First-principles data

Formula; Space group; System; Theory; Remark; e²Qq/h (¹⁴N) [MHz]
wurtzite AlN; P63mc; Be on Al's site next to a vacancy of N, charge -1, spin 1/2, about Cs symmetry, nucleus: N with 4 Al at 1.86 to 1.94 Å, 4.78 Å from the atom with the most spin, mean of 2 alike; DD-PBE0 on HSE06 geometries; the sign means little, as η is near 1; 0.20